[r2SCANh] Li16Tl15Zn16MnS32 (space group P1): calculated electronic band gap = 1.30 eV
[G0W0@r2SCAN] ZnFeRhO₄ (space group Imma), start: r²SCAN: G₀W₀(r²SCAN) bandgap = 1.93 eV, minimum spin-conserving direct band gap (r2SCAN+G0W0) = 1.94 eV, CBM spin splitting (G0W0, r²SCAN starting point) = 0.00 eV, quasiparticle spin splitting of the VB edge in r²SCAN-based G_0W_0 = 0.00 eV
[DFT (r2SCAN)] Ag₈Zn₄In (space group C2/m), slab: large: ΔE_ads(H₂O) at the r²SCAN level = -0.28 eV, ΔE_ads(NH₃) at the r²SCAN level = -0.55 eV, adsorption energy of H₂O relative to that of NH₃ at the r²SCAN level = 0.27 eV
[r2SCAN+rVV10] Ti6ON2 (space group Pnnm): mass density = 5.03 g/cc, energy above the convex hull of competing phases = 9 meV/atom, atomization energy per atom = 6.33 eV atom⁻¹, total DOS at the Fermi energy = 0.35 per eV per atom
[DFT (r2SCAN)] NaNdPdO3 (space group C2/m), (001) surface (remark: 4f levels left out): ionization energy = 3.69 eV
[DFT (r2SCAN)] MnCo (space group P4/mmm): formation energy per atom = -0.07 eV atom⁻¹
[the study of doping limits (r2SCAN, against HSE06's band edges)] Cu₂BeSiTe₄ (space group I4̄2m): n-type dopability limit below the conduction-band minimum (CBM) = 0.694 eV, EF − EV at the p-type doping limit = -0.25 eV
[DFT (r2SCAN)] Sr₂Ru₃O₈ (space group C2/m): mass density = 5.60 g/cc, energy above the convex hull of competing phases = 39 meV/atom, atomization energy per atom = 5.29 eV atom⁻¹
[DFT (r2SCAN)] Cu₂CdSnTeS₃ (space group Cm): high-frequency dielectric constant ε∞ (r2SCAN) = 11.36
[HSE06 (on a learned potential's structures, which DFT didn't relax again where its forces were small, with any size correction from that potential's own relaxations, and in HSE06's lattice)] cubic LaAlO₃: hydrogen interstitial migration energy along the most favorable pathway (HSE06) = 0.262 eV
[r2SCAN+U] TiV₂O₄ (space group Fd3̄m), (331) face, on: anion: ΔE_H* (anion site) = -0.22 eV
[r2SCAN+rVV10] Y4BBr5 (space group C2/m): formation energy per atom = -1.65 eV atom⁻¹
[RPBE] Ti₃ZnO (space group Cmcm), (130) face, slab: large: ΔE_F (RPBE) = -2.159 eV
[DFT (r2SCAN)] Zr₃WN₆ (space group Ibca): cell volume per atom = 12.5 Å³/atom
[hybrid DFT (HSE06)] BaBeS2 (space group I-42d): calculated minimum direct energy gap = 3.09 eV, calculated Eg (with SOC) = 3.09 eV, mass density = 4.00 g/cc, energy above the convex hull of competing phases = 140 meV/atom
[an independent-particle absorption spectrum (r2SCAN, shifted to HSE06's gap)] Mg₃TeO₆ (space group R3̄), gap: HSE06, wavelength: 589, thickness: 500: calculated optical absorption edge minus bandgap = 0.45 eV, optical constant n at 589 nm = 1.76, birefringence at a wavelength of 589 nm = 0.004